Simulation summary

MgBeSi in P63/mmc by PBEsol => density 2.23 g/cc, DOS at the Fermi level 0.17 per eV per atom
CdLiSb in F-43m by r2SCAN => density 5.49 g/cc, signed distance to the hull of all other phases (positive above) 80 meV per atom, cohesive energy of the solid 2.13 eV/atom
Se2S2Cl2 in C2/c by r2SCAN+D4 => density 2.75 g/cc, signed distance to the hull of all other phases (positive above) 101 meV per atom
CdTiO3 in Pna21 by r2SCAN => density 6.27 g/cc, signed distance to the hull of all other phases (positive above) 26 meV per atom, cohesive energy of the solid 5.38 eV/atom [measured: CdTiO3 (orthorhombic, Pnma): density 6.5 g/cm³ (298 K)]
PbIrRbH6 in P63mc by r2SCAN => density 6.34 g/cc, signed distance to the hull of all other phases (positive above) -5 meV per atom, cohesive energy of the solid 2.95 eV/atom
PbMg4CaGe2 in P4/mmm by r2SCAN => density 4.26 g/cc, signed distance to the hull of all other phases (positive above) 104 meV per atom, cohesive energy of the solid 2.77 eV/atom, DOS at the Fermi level 0.15 per eV per atom
HfPdSe2S2 in P-3m1 by r2SCAN+rVV10 => density 6.30 g/cc, signed distance to the hull of all other phases (positive above) 22 meV per atom, cohesive energy of the solid 4.82 eV/atom
Co2SrP2 in I4/mmm by LDA => density 5.78 g/cc, DOS at the Fermi level 0.90 per eV per atom
InY2Ge2 in P4/mbm by r2SCAN => density 6.38 g/cc, signed distance to the hull of all other phases (positive above) -2 meV per atom, cohesive energy of the solid 4.49 eV/atom, DOS at the Fermi level 0.45 per eV per atom
GaAgTeSe in Pna21 by r2SCAN+rVV10 => density 5.84 g/cc, signed distance to the hull of all other phases (positive above) 11 meV per atom, cohesive energy of the solid 3.25 eV/atom
laitakarite (Bi4Se3) in R-3m by r2SCAN => density 8.02 g/cc, signed distance to the hull of all other phases (positive above) 7 meV per atom, cohesive energy of the solid 2.69 eV/atom, DOS at the Fermi level 0.05 per eV per atom
GaO in Cmc21 by r2SCAN+rVV10 => density 4.67 g/cc, signed distance to the hull of all other phases (positive above) 21 meV per atom, cohesive energy of the solid 4.71 eV/atom